Calculated properties

crystal; symmetry; system; functional; OH adsorption energy (HSE06) [eV]
(100) AlCrTi2Ta2O12 surface; Cmmm, orthorhombic; slab: large; the study of adsorption in HSE06 (starting from r2SCAN's structures); 1.19
(110) Ga7AlO12 surface; P-1, triclinic; -; the study of adsorption in HSE06 (starting from r2SCAN's structures); 2.30
(0001) ilmenite NaBiO3 surface; -; slab: large; the study of adsorption in HSE06 (starting from r2SCAN's structures); 2.48